{"compound": "delta1-MoN", "system": "magnesium-for-molybdenum substitution, site fraction 1/27", "method": "HSE06", "remark": "doubtful", "ΔE_sub [eV]": -2.06}
{"compound": "La2Rh3ZnSi4", "space_group": "P-4m2", "system": "cobalt-for-rhodium substitution (5-fold site), site fraction 1/12", "method": "GGA-PBEsol", "ΔE_sub [eV]": 0.57}
{"compound": "ZnGeO3 ilmenite", "system": "copper-for-zinc substitution, site fraction 1/8", "method": "HSE06", "remark": "doubtful: it includes the strain energy of another functional's geometry", "ΔE_sub [eV]": 2.07}
{"compound": "Zr2MoGe2", "space_group": "P4/mbm", "system": "hafnium-for-zirconium substitution, site fraction 1/12", "method": "r2SCAN+SOC", "remark": "doubtful: it includes the strain energy of another functional's geometry", "ΔE_sub [eV]": 0.21}
{"compound": "MnTe", "space_group": "I-4m2", "system": "selenium-for-tellurium substitution, site fraction 1/16", "method": "r²SCAN", "ΔE_sub [eV]": -0.63}
{"compound": "stannite Cu2CdSnS4", "space_group": "I-42m", "system": "gold-for-copper substitution, site fraction 1/8", "method": "GGA-PBEsol", "ΔE_sub [eV]": 0.88}
{"compound": "Ag2ZnGeTe4", "space_group": "I-4", "system": "vanadium-for-germanium substitution, site fraction 1/4", "method": "GGA-PBEsol", "ΔE_sub [eV]": 0.35}
{"compound": "W2Si", "space_group": "Fddd", "system": "aluminum-for-silicon substitution, site fraction 1/12", "method": "PET-MAD-S 1.6 (machine-learned potential)", "ΔE_sub [eV]": 0.62}
{"compound": "ordered Sn0.2Ge0.8", "space_group": "C2/m", "system": "antimony-for-tin substitution, site fraction 1/6", "method": "HSE06", "remark": "doubtful: it includes the strain energy of another functional's geometry", "ΔE_sub [eV]": 0.24}
{"compound": "Ba3In2P4", "space_group": "C2/c", "system": "silicon-for-phosphorus substitution (site 1 of 2), site fraction 1/16", "method": "r2SCAN+D3(BJ)", "ΔE_sub [eV]": 2.18}
{"compound": "CaLaZnIn", "space_group": "F-43m", "system": "gallium-for-indium substitution, site fraction 1/8", "method": "r²SCAN", "ΔE_sub [eV]": 0.02}
{"compound": "K2AuBr4", "space_group": "P4/mmm", "system": "calcium-for-potassium substitution, site fraction 1/8", "method": "PET-OMat-S (machine-learned potential)", "ΔE_sub [eV]": -1.33}
{"compound": "AgIn3P2Te2", "space_group": "P-4m2", "system": "antimony-for-indium substitution (next to 2 P and 2 Te), site fraction 1/12", "method": "GGA-PBEsol", "ΔE_sub [eV]": 1.66}
{"compound": "Zr2O", "space_group": "P-3m1", "system": "nitrogen-for-oxygen substitution, site fraction 1/9", "method": "r²SCAN", "ΔE_sub [eV]": 1.57}
{"compound": "NbMoS3Se", "space_group": "Cm", "system": "bismuth-for-selenium substitution (next to 3 Mo), site fraction 1/6", "method": "PET-OMat-S (machine-learned potential)", "remark": "doubtful: it includes the strain energy of another functional's geometry", "ΔE_sub [eV]": 1.66}
{"compound": "rock-salt InAs", "space_group": "Fm-3m", "system": "lead-for-indium substitution, site fraction 1/16", "method": "GGA-PBEsol", "remark": "doubtful", "ΔE_sub [eV]": 0.09}